{"formula": "Ba₃Fe₂TeO₉", "sg": "P6₃mc, no. 186", "xc": "r2SCAN+U", "electron band mass [m_e]": 4.70}
{"formula": "Ba₂Pd₄AuGa₃", "sg": "P-4m2, no. 115", "xc": "r²SCAN", "mean Bader basin volume V_Bader of Ba [Å³]": 24.8, "mean Bader basin volume V_Bader of Pd [Å³]": 22.5, "mean Bader basin volume V_Bader of Au [Å³]": 23.9, "mean Bader basin volume V_Bader of Ga [Å³]": 17.3}
{"formula": "La₂MgPd₄As₃", "sg": "P-4m2, no. 115", "xc": "r²SCAN", "CIELAB lightness L*": 72, "a*": 1, "CIE b*": -1, "chroma in the CIE L*a*b* colour space": 2}
{"formula": "LiRhZrO₄", "sg": "Imma, no. 74", "xc": "r2SCAN shifted to the HSE06 gap", "energy at which direct absorption first reaches 1 per micrometre [eV]": 3.73, "calculated E_onset − E_g [eV]": 0.70, "energy at which direct absorption first reaches 10 per micrometre [eV]": 3.98, "linear absorption coefficient (direct transitions, 589 nm) [per μm]": 0.00, "limiting efficiency of a 0.5-micrometre-thick solar cell based on the direct absorption spectrum [%]": 0.5}
{"formula": "ZrBr₂Cl₂", "sg": "P2/c, no. 13", "xc": "r2SCAN+rVV10", "electron mass 6° off the c-axis [m_e]": 3.5, "electron effective mass along [010] [m_e]": 4.6, "electron effective mass at 6° from the normal to the bc plane [m_e]": 9.2}
{"formula": "In₃Ta₃O₆(BO₃)₂", "sg": "P-62m, no. 189", "xc": "r²SCAN", "enthalpy of formation [eV atom⁻¹]": -2.43}
{"formula": "Zr₄Nb₂In₃C₃", "sg": "C2/c, no. 15", "xc": "r²SCAN", "enthalpy of formation [eV atom⁻¹]": -0.74}
{"formula": "Sr₂NbO₄", "sg": "I4/mmm, no. 139", "xc": "r²SCAN", "unscreened free-carrier plasma energy ħω_p [eV]": 2.97, "lowest principal unscreened plasma frequency [eV]": 0.30, "lowest plasmon energy [eV]": 1.73, "spectral width of the transmission window above the plasmon [eV]": 2.62, "solar absorptance α_s (opaque) [%]": 66, "T_lum (film thickness 10 nm) [%]": 93}
{"formula": "Ti₂RhPd₅", "sg": "Pbam, no. 55", "xc": "r²SCAN", "free-carrier plasma frequency [eV]": 3.34, "√⟨v_F²⟩ [×10⁵ m/s]": 3.68, "ρλ [×10⁻¹⁶ Ω m²]": 19.0, "minimum unscreened plasma frequency [eV]": 3.15, "Drude plasma energy (maximum over directions) [eV]": 3.51, "ρ × λ (best axis) [×10⁻¹⁶ Ω m²]": 17.7}
{"formula": "LiSr₃OsO₆", "sg": "R-3c, no. 167", "xc": "HSE06", "calculated minimum vertical gap between the valence and conduction bands [eV]": 2.76}
{"formula": "FeNi₂Au", "sg": "Pmmm, no. 47", "xc": "r²SCAN", "Fe 3d PDOS at E_F (states/eV/Fe atom)": 0.42, "Ni 3d PDOS at E_F (states/eV/Ni atom)": 0.47, "Au 5d PDOS at E_F (states/eV/Au atom)": 0.10}
{"formula": "SrNiPdAs₂", "sg": "I4/mmm, no. 139", "xc": "r²SCAN", "unscreened free-carrier plasma energy ħω_p [eV]": 3.69, "lowest principal unscreened plasma frequency [eV]": 2.04, "lowest plasmon energy [eV]": 14.91, "plasmonic FOM (−Re ε/Im ε) at 633 nm": 0.20, "solar absorptance α_s (opaque) [%]": 44, "T_lum (film thickness 10 nm) [%]": 38}